Calculated properties

InGaZnO$_4$ in a low-density amorphous state at 5.24 g/cm³, Zn atom (bonded to 3 O; 3.35 Å from the defect) at interstitial H (charge +1; as a hydroxyl; nearest metals In at 2.6 Å, Zn at 2.7 Å, Zn at 2.7 Å, Zn at 2.7 Å and Ga at 3.3 Å) by r²SCAN (remark: such values missed their lab check; a learned potential made the glass) -> ⁶⁷Zn NMR quadrupolar coupling parameter C_Q 52.6 MHz, quadrupolar asymmetry 0.20